CeNi<sub>2</sub>SiGe (space group I4mm), shear strain of +3.38% between the [001] and [110] directions by DFT (PBE) → mean distance to the closest neighbouring atom 2.476 angstrom, minimum first-shell coordination distance d<sub>min</sub> of Ni 2.314 angstrom, first-shell Ni bond distance (max.) 2.403 angstrom
Bi<sub>5</sub>SbTe<sub>9</sub>, sheet, isotropic in-plane strain of +0.5% by DFT (PBEsol) → mean distance to the closest neighbouring atom 3.059 angstrom, out-of-plane distance between the outermost atoms 7.488 angstrom, minimum first-shell coordination distance d<sub>min</sub> of Sb 2.958 angstrom, first-shell Sb bond distance (max.) 3.188 angstrom
HfS<sub>2</sub> (space group Fd-3m), (111)-plane biaxial strain: +2%, cell clamped out of plane by DFT (PBE) → mean distance to the closest neighbouring atom 2.565 angstrom, minimum first-shell coordination distance d<sub>min</sub> of S 2.562 angstrom, first-shell S bond distance (max.) 2.575 angstrom
BrF<sub>3</sub> (space group Cmc2<sub>1</sub>), (001)-plane biaxial strain: +1%, cell clamped out of plane by PBE+D3(BJ) → mean distance to the closest neighbouring atom 1.877 angstrom, minimum first-shell coordination distance d<sub>min</sub> of F 1.806 angstrom, first-shell F bond distance (max.) 2.144 angstrom
CaMg<sub>4</sub>Ta (space group P-6m2), lattice parameters set to CaMg<sub>4</sub>Hf values by DFT (PBE) → mean distance to the closest neighbouring atom 2.923 angstrom, ⟨d<sub>NN</sub>⟩ (Ta site, 16-fold coordination) 3.501 angstrom
WSn3S7Se, sheet by DFT (PBE) → mean distance to the closest neighbouring atom 2.499 angstrom, out-of-plane distance between the outermost atoms 3.029 angstrom, unit-cell parameter a 7.450 angstrom, lattice parameter b 12.97 angstrom, ⟨d<sub>NN</sub>⟩ (W site, 6-fold coordination) 2.457 angstrom
LiSrLaNb3O9 (space group P3m1), on the lattice of LiSrLaTi3O9 by DFT (PBE) → mean distance to the closest neighbouring atom 2.074 angstrom, ⟨d<sub>NN</sub>⟩ (Nb site, 6-fold coordination) 1.964 angstrom
PtS<sub>2</sub>, sheet, isotropic in-plane strain of +4% by DFT (PBEsol) → mean distance to the closest neighbouring atom 2.409 angstrom, out-of-plane distance between the outermost atoms 2.280 angstrom, minimum first-shell coordination distance d<sub>min</sub> of Pt 2.409 angstrom, first-shell Pt bond distance (max.) 2.409 angstrom
pyrite PdSe<sub>2</sub>, under uniaxial strain of -3% in the [111] direction, other dimensions fixed by DFT (PBEsol) → mean distance to the closest neighbouring atom 2.491 angstrom, minimum first-shell coordination distance d<sub>min</sub> of Pd 2.527 angstrom, first-shell Pd bond distance (max.) 2.562 angstrom
GaTe, sheet, isotropic in-plane strain of -0.5% by DFT (PBEsol) → mean distance to the closest neighbouring atom 2.542 angstrom, out-of-plane distance between the outermost atoms 5.479 angstrom, minimum first-shell coordination distance d<sub>min</sub> of Ga 2.426 angstrom, first-shell Ga bond distance (max.) 2.675 angstrom
MnFe<sub>3</sub> (space group C2/m), under uniaxial strain of +4.5% in the [001] direction, other dimensions fixed by DFT (PBE) → mean distance to the closest neighbouring atom 2.452 angstrom, minimum first-shell coordination distance d<sub>min</sub> of Fe 2.452 angstrom, first-shell Fe bond distance (max.) 2.581 angstrom
Au<sub>3</sub>CdSn (space group P3m1), shear strain of +1.2% between the [11-20] and [0001] directions by DFT (PBEsol) → mean distance to the closest neighbouring atom 2.771 angstrom, first-shell Sn bond distance (max.) 3.323 angstrom
MnB<sub>2</sub>VO<sub>6</sub> (space group R-3), shear strain of +1.12% between the [11-20] and [1-100] directions by DFT (PBEsol) → mean distance to the closest neighbouring atom 1.510 angstrom, minimum first-shell coordination distance d<sub>min</sub> of B 1.382 angstrom, first-shell B bond distance (max.) 1.384 angstrom
Ca2HfRuO6 (space group C2/m), on the lattice of Sr2HfRuO6 by DFT (PBE) → mean distance to the closest neighbouring atom 2.127 angstrom, ⟨d<sub>NN</sub>⟩ (Ca site, 12-fold coordination) 2.874 angstrom
Zn<sub>2</sub>GeSiN<sub>4</sub> (space group P2<sub>1</sub>), (001)-plane biaxial strain: +1%, cell clamped out of plane by DFT (LDA) → mean distance to the closest neighbouring atom 1.839 angstrom, minimum first-shell coordination distance d<sub>min</sub> of N 1.752 angstrom, first-shell N bond distance (max.) 2.041 angstrom
HfZr<sub>2</sub>Ti<sub>2</sub>N<sub>5</sub> (space group R-3m), under uniaxial strain of +2% in the [0001] direction, other dimensions fixed by DFT (PBEsol) → mean distance to the closest neighbouring atom 2.198 angstrom, minimum first-shell coordination distance d<sub>min</sub> of N 2.151 angstrom, first-shell N bond distance (max.) 2.297 angstrom